Computed values

| Formula | Space group | System | Functional | Remark | Result |
|---|---|---|---|---|---|
| zinc-blende GaAs | F-43m | O on As's site, charge +1, no free-carrier scattering, 1e20 defects/cm³ | HSE06 (partly with r2SCAN force constants) + T-matrix and Boltzmann transport | the same calculation in r2SCAN missed its lab check on dopants that give free carriers; the defect's scattering is probably a little low | mean phonon-defect scattering rate (0.5 THz) 0.076 ns⁻¹; mean phonon-defect scattering rate (1 THz) 1.6 ns⁻¹; mean phonon-defect scattering rate (1.5 THz) 16 ns⁻¹; mean phonon-defect scattering rate (2 THz) 50 ns⁻¹; mean phonon-defect scattering rate (3 THz) 79 ns⁻¹; mean phonon-defect scattering rate (4 THz) 13 ns⁻¹ |
| slab model of the orthorhombic Pca21 ZrO2 (111) surface (free-standing, 5 cation layers) | - | 1×2 slab, polar c axis, OH⁻ and H⁺ adsorbed on the positive and negative faces respectively, 1 of each per 92 Å² cell | LDA on r2SCAN+rVV10 geometries | not checked against measurements; includes the effect of the field from its faces' net charge | excess energy per surface area (mean of both faces, relative to the crystal and free H2O at 0 K) 1.294 J/m²; energy relative to the bulk monoclinic (P21/c) phase and free H2O at 0 K 409.5 meV per cation; energy change from the bare film (per pair of charges put on the faces, taking up H2O, negative if favorable) -2.746 eV |
| Au | Fm-3m, No. 225 | substitutional chromium (CrAu) | RPBE | - | local moment on the solute 3.8 μB; change in the total moment from the defect 4.2 μB |
| In-Ga-O in the amorphous phase (In:Ga at. ratio 1:2) | - | Ga atom (with a share of the trapped electrons; neighbours O at 1.87, 1.88 and 1.92 Å; nearest metal In at 2.54 Å; 1.44 Å from the defect) at an O vacancy (charge 0; the missing O was bonded to 1 In and 2 Ga; nearest metals Ga at 1.4 Å, Ga at 2.0 Å, In at 2.1 Å, Ga at 3.4 Å and Ga at 3.4 Å) | LAK ΔSCF on r2SCAN geometries | not checked against measurements; a learned potential made the glass | core-level Ga 2p binding-energy shift (relative to its element's mean in the defect-free film) 0.03 eV |